DFT results

Formula & Space group & Case & Functional & Remark & Result \\
\hline
Ag & C2/m & Pt substituting for Ag, 3.7% Pt & DFT-PBE & - & lattice constant a 4.139 Å; lattice constant b 4.149 Å; lattice constant c 2.912 Å; mean distance from the doped site to its 12 nearest neighbours 2.910 Å; change in volume per atom -0.669 % \\
yttrium monochloride & R-3m, No. 166 & 2D slab, 2 layers & rev-vdW-DF2 & - & density of states within about 0.2 eV of the Fermi level 1.652 states/eV per atom \\
InGaS2 & P-6m2 & neutral H interstitial, 32-atom cell, from the pure elements & PBE+D3(BJ) & - & formation energy 1.36 eV \\
C1 Ta1 W2 & R-3m, No. 166 & bismuth atom occupying a tantalum lattice site (Bi_Ta), 1 in 7 & DFT-PBE & - & density of states within about 0.4 eV of the Fermi level 0.526 states/eV per atom \\
PbSn4Se5 & I4/mmm & (100) surface, 6.5 Å film & DFT (LDA) & doubtful: it includes the strain energy of another functional's geometry & surface energy 0.62 J/m2 \\
hafnium(IV) nitride & I41/amd, No. 141 & aluminum atom occupying a hafnium lattice site (Al_Hf) (4-fold site), 1 in 12 & DFT-PBE & - & net spin moment of the cell 0.991 μB; largest spin moment on one atom 0.091 μB \\
cesium nickel trichloride & P63/mmc, No. 194 & - & rSCAN & - & magnetic moment 0.40 μB/atom \\
Cd2 O6 Sn1 Ti1 & R3, No. 146 & - & MACE-MPA-0+D3(BJ) (machine-learned potential) & - & volume 12.6 Å³/atom \\